Computed values

[GGA-PBEsol] RbSi2P3 (P-4m2): volume = 21.6 Å³/atom